| Crystal | Space group | System | Theory | Remark | Result |
|---|---|---|---|---|---|
| cleavage of the Si-C bond in Si(OH)3-CH2F by aqueous F⁻, a cluster model for as-deposited and plasma-treated low-k dielectrics | - | with 3 extra explicit water molecules and 1 M etchant, via an associative route | ωB97M-V/SMD//B3LYP-D4 | this method missed its lab check | gas-phase electronic term ΔE‡_gas of the Gibbs energy of activation at 25 °C -42.6 kJ mol⁻¹; implicit-solvent correction to the activation free energy at 25 °C 98.7 kJ mol⁻¹; zero-point vibrational energy (ZPVE) contribution to the Gibbs energy of activation at 25 °C 10.0 kJ mol⁻¹; thermal enthalpy term in the activation free energy at 25 °C -4.7 kJ mol⁻¹; activation entropy term −TΔS‡ at 25 °C 65.4 kJ mol⁻¹ |
| Ru | P63/mmc | ordered alloy with Cu substituting for 1 of 16 Ru atoms, electrically neutral P-6m2 cell of Ru15Cu, tensile test along [0001], fully relaxed apart from the imposed strain | GGA-PBEsol | - | σ_true at 15% tensile strain 35.8 GPa; σ_true at 17.5% tensile strain 35.1 GPa |
| short-circuited metal-insulator-metal stack (metal: Pt(111), insulator: wurtzite Al0.67Sc0.33N(0001)) | - | 8 cation planes thick, ordered alloy with zigzag chains of the rarer cation, fcc Pt strained to fit the film, abrupt single-domain model, with Ga in place of all the outermost cations at its top interface, polarized toward the top interface | LDA on r2SCAN+rVV10 geometries | the same calculation in HSE06 missed its lab check | electron Schottky barrier height with polarization pointing away from the interface 1.44 eV; electron Schottky barrier height with polarization pointing toward the interface 1.87 eV; hole barrier Φ_h at the interface with negative bound polarization charge 1.31 eV; depth of the valence-band maximum below the electrode Fermi level (P toward the interface) 0.88 eV |
| low-cristobalite SiO2(101) carrying 4.9 single (Q³) SiOH groups per 100 Å² | - | reaction O-SiH3* + Me2NNH2 → O-SiH2(NHNMe2)* + H2 (co-reactant's ligand exchange; following O-H* + SiH3(NiPr2) → O-SiH3* + HNiPr2; the grafted Si is bonded to one O of the surface), 1.63 nm² surface cell | transition-state theory on rev-vdW-DF2//r2SCAN+rVV10 | r2SCAN+rVV10 missed its lab check on barriers | log10(k_f/s⁻¹) at 300 °C starting from the adsorbed pre-reaction complex -0.2; log10(k_f/s⁻¹) at 400 °C starting from the adsorbed pre-reaction complex 1.5 |
| interstitial H near the interface of orthorhombic HfO2(100) on amorphous SiO2 | - | 3.5 Å into the orthorhombic HfO2 from interface 1, bonded to 1 O at charge +1, bonded to 3 Hf at charge -1 | HSE | one site in one model | total spin moment in charge state -1 0.00 Bohr magnetons; nearest-neighbor distance of the H atom, to Hf, charge state -1 2.014 Å; Q(H) from IAO analysis, charge state -1 -0.23 e |
| reaction Al(iPr-amd)Cl2* → Al(iPr-amd)Cl* + Cl* on Al/Cu-terminated η2-CuAl(001) (axes b < c < a) | - | iPr-amd: N,N'-diisopropylacetamidinate | r2SCAN+rVV10//rev-vdW-DF2 | this method puts whole depositions too far uphill | reaction energy relative to isolated adsorbed species, without coadsorbate interactions -0.45 eV |
| amorphous In-Ga-Zn oxide (In:Ga:Zn = 1:3:2) | - | O vacancy with one H 4.2 Å away (charge 0; as H on metal; the missing O was bonded to 2 In and 1 Ga; the metals nearest to the vacant site are Ga at 1.9 Å, Zn at 1.9 Å, Zn at 2.3 Å, In at 3.1 Å and Ga at 3.8 Å) | HSE | not checked against measurements; a learned potential made the glass; a separate and much higher structure than the next lower charge's | energy with respect to the mean of the two adjacent charge states (positive means this state is never stable) 2.37 eV |
| clean β-Si3N4(0001) surface | - | intact adsorbed N2H4, surface coverage 0.67 nm⁻² | r2SCAN on r2SCAN+rVV10 geometries | the surface is metastable, as it has a lower form | adsorbate-induced vacuum level shift relative to the adsorbate-free surface -0.46 eV |